Computed values

layered hexagonal phase of Al$_{0.75}$Sc$_{0.25}$N with a lutetium cation fraction of 12.5%, constrained to stay flat (stress-free, one quasi-random Al30Sc12Lu6N48 cell) was studied in DFT (r2SCAN) (remark: not checked against measurements), where its lattice constant a equals 3.474 Å and its lattice constant c equals 4.354 Å.